Calculated properties

Formula; Space group; Case; Method; Lowest zone-centre optic mode frequency (negative when imaginary) [cm⁻¹]
Sr4AgCu3; Pmm2; -; MACE-MPA-0 (machine-learned potential); 45.96
In₂VAsO₈; I-4; -; CHGNet 0.3.0 (machine-learned potential); 95.04
MgZnTiO₄; Cm; -; MACE-MPA-0+D3(BJ) (machine-learned potential); -177.9
Be₂Zn₃SSe₄; I-4m2; -; PET-MAD-S 1.6 (machine-learned potential); 61.69
Sn₃SeTe₂; I4/mmm; on the lattice of Pb3SeTe2; WC; -67.16
Hf₂WSi₂Ge; Cmmm; -; HSE06 hybrid DFT; 28.77
C₆H₃Cl₂NO₂; P2₁/m; at 6 GPa; rVV10; 37.72
BiAuF₆; Fm-3m; -; MACE-MPA-0 (machine-learned potential); 45.70